Computed values

| Compound | Space group | Case | Method | Highest power factor over relaxation time (300 K) [×10¹⁰ W/(m K² s)] | Highest power factor over relaxation time (600 K) [×10¹⁰ W/(m K² s)] | Highest power factor over relaxation time (900 K) [×10¹⁰ W/(m K² s)] |
|---|---|---|---|---|---|---|
| monoclinic Y<sub>4</sub>N<sub>2</sub>Se<sub>2</sub>S | #12 | conduction-band electrons | r2SCAN with spin–orbit coupling | 11 | 20 | 28 |